NbCoCuIn (F-43m) / DFT-PBEsol / bulk modulus B0 180 GPa
CaCu₂GeSe₄ (I-42m) / DFT-PBEsol / bulk modulus B0 55 GPa
Rb₂KAt₃ (P-3m1) / PET-MAD-S 1.6 (machine-learned potential) / bulk modulus B0 9 GPa
Hf₅NbFe₄ (P4/mmm) / PET-OMat-S (machine-learned potential) / bulk modulus B0 157 GPa
MnCoFe₄Pt₂Pd₂Ni₂ (Pm) / MACE-MPA-0 (machine-learned potential) / bulk modulus B0 169 GPa
HgAsP (P3m1) / PET-MAD-S 1.6 (machine-learned potential) / bulk modulus B0 23 GPa
MnSn4Se5 (I4) / MACE-MPA-0 (machine-learned potential) / bulk modulus B0 42 GPa
Al₂Ti₂GeO₉ (C2/m) / DFT-PBEsol / bulk modulus B0 153 GPa
Au₃SnBi₂ (Fmmm) / DFT-r2SCAN / bulk modulus B0 77 GPa
ordered Al₀.₅Ga₀.₅O (Imm2) / DFT-r2SCAN / bulk modulus B0 116 GPa
ordered Hf₀.₇₅Zr₀.₂₅WAg (I4mm) / PET-OMat-S (machine-learned potential) / bulk modulus B0 152 GPa
PtPd₄Bi (C2/m) / DFT-PBEsol / bulk modulus B0 180 GPa